compound & symmetry & functional & density of electronic states g(E) within roughly 0.2 eV on either side of the Fermi level [states/eV per atom] \\
\hline
GaScMg & P6$_3$/mmc & PBEsol & 0.241 \\